ordered Mg0.2Cd0.4Hg0.4S [R3m], at 8 gigapascals
functional: PBEsol
mean atomic volume: 22.2 A^3/atom

Y3NiAg2 [P4/mmm]
functional: MACE-MPA-0 (machine-learned potential)
lowest Γ-point phonon frequency excluding acoustic modes (imaginary reported as negative): 53.06 cm-1

CrWO4 [P-1]
functional: r2SCAN
calculated band gap: 0.18 eV

CrAu3 [P63/mmc], parallel (FM) spin order
functional: PBEsol
magnetic moment: 1.05 μB/atom

FeCo3Ni3 [P63/m]
functional: MACE-MPA-0 (machine-learned potential)
formation energy per atom: -0.02 eV atom⁻¹

Ni2Fe2Co2Pd [Pm], Pm ordered phase, 46% dissimilar pairs
functional: PBEsol
calculated band gap: 0.00 eV

CaCuFeGe2 [I-4m2], +2.4% (001) biaxial strain
functional: MN15-L
remark: not the ground state
magnetic moment: 0.61 μB/atom

CsPo [P63/mmc]
functional: HSE06
remark: doubtful: it includes the strain energy of another functional's geometry
formation energy per atom: -0.87 eV atom⁻¹

Rb2KAg3Sb2 [R-3m], +1% (10-10) biaxial strain
functional: HSE06
calculated band gap: 1.85 eV

InAlPAs [Pmm2], -1.5% uniaxial strain along [001]
functional: GW (G0W0@LDA)
calculated minimum direct energy gap: 1.562 eV

BaPdO3 [P63/mmc]
functional: HSE06
electron band mass: 0.96 m_e

MoMn3S4 [P-43m]
functional: MACE-MPA-0 (machine-learned potential)
lowest Γ-point phonon frequency excluding acoustic modes (imaginary reported as negative): 48.10 cm-1

Ag5Cu2 [I4/mmm]
functional: HSE06
mean atomic volume: 16.1 A^3/atom

PbHgSSe [P3m1]
functional: HSE06
calculated minimum direct energy gap: 1.352 eV

Sn3Zn2Te5 [R-3m]
functional: WC
average DOS within approximately ±0.2 eV of the Fermi level: 0.155 states/eV per atom

barium monosulfide (BaS) [Pm-3m], at 3 gigapascals
functional: LDA
electron band mass: 0.33 m_e

C8H7BrSe2 [P-1]
functional: r2SCAN+D3(BJ)-ATM
mean atomic volume: 12.9 A^3/atom

Fe7Ni2 [P-3m1], +2.4% biaxial strain in the (0001) plane
functional: HISS
remark: doubtful: the cells may be in different spin or electronic states, so their differences needn't come from the stated change
magnetic moment: 2.46 μB/atom

lithium ruthenate (Li2RuO3) [C2/m], C2 ordered phase, 50% dissimilar pairs
functional: SOGGA11
remark: doubtful: it includes the strain energy of another functional's geometry
energy relative to the Immm ordering: -37.97 meV atom⁻¹

ordered Ba0.75Ca0.25Te0.5Se0.5 [Pm]
functional: r2SCAN
energy relative to the Cmmm ordering: -39.06 meV atom⁻¹

PdNi [Cmcm], without spin polarization
functional: r2SCAN
average DOS within approximately ±0.4 eV of the Fermi level: 2.203 states/eV per atom
total energy relative to the FM-initialised calculation: 176.0 meV per Ni atom

GaAl2BN4 [Imm2]
functional: LDA
orientationally averaged effective hole mass (harmonic average): 1.345 m_e

C6H4F8N2O6 [P-1], ε_[100] = -1%, uniaxial
functional: HSE06+D3
unit cell dimension a: 4.968 angstrom
unit cell dimension b: 6.353 angstrom
unit-cell parameter c: 8.990 angstrom
volumetric mass density: 2.102 g cm⁻³
avg. NN distance rNN: 1.260 angstrom
smallest first-neighbour distance of oxygen: 1.198 angstrom

Cs2SiAsP [Ima2]
functional: LAK
calculated minimum direct energy gap: 1.957 eV